Calculated properties

Nb2WMo3 [Cmmm, no. 65] was studied in DFT-r2SCAN, where its average volume per atom equals 16.4 A^3/atom.

Within DFT-HSE06, As_Ni^0 in NiZnAs [F-43m, no. 216] (supercell size: 24 atoms) is found to have a DOS near EF (about ±0.4 eV) of 0.261 states/eV per atom.

Within DFT (LDA), a neutral Si vacancy in MgZn3Si2O8 [C2] (28-atom cell) is found to have a calculated widest band gap in the vicinity of the Fermi level of 2.513 eV and a calculated HOMO-LUMO gap of 0.000 eV.

The (100) surface of CaNiGe [P4/nmm] (10.3 Å film) was studied in DFT-r2SCAN, where its work function φ equals 3.26 eV.

FrCrSe2 [R3m, no. 160] was studied in DFT-PBEsol, where its magnetic moment equals 0.75 μ_B/atom.

Within MS-PBEl, Co2AgAl3 [P4/mmm] (remark: doubtful: it includes the strain energy of another functional's geometry) is found to have an E_f of -0.46 eV/atom.

ZnSbTe2Cl [C2/m, no. 12] was studied in DFT-r2SCAN (remark: doubtful), where its directionally averaged hole effective mass (harmonic mean) equals 0.282 m0.

Within PET-OMat-S (machine-learned potential), RuNiCuAl2 (110) [I4mm, no. 107] (film 8.4 angstroms in thickness) is found to have a surface energy per unit area of 1.78 J/m².

Within DFT-r2SCAN, Mg3WRh4 [I4/mmm] is found to have an a-axis lattice constant of 4.357 Å and a c-axis length of 12.40 Å.

Within DFT-PBEsol, V_Ba^0 (8-fold site) in NaBa2Ni3O6 [Fmmm, no. 69] (supercell size: 24 atoms) is found to have a cell spin magnetic moment of 4 μB and a highest spin magnetic moment among all atomic sites of 0.526 μB.

Ga_Pt (next to 6 Se) in Pt4S4Se3Te [P3m1, no. 156] (1 out of 12) was studied in rVV10, where its DOS near EF (about ±0.4 eV) equals 0.221 states/eV per atom.

Within PET-MAD-S 1.6 (machine-learned potential), Pb substituting for Mo in MoPt2 [Cmcm] (1 in 12) is found to have a substitution energy E_sub of 1.85 eV.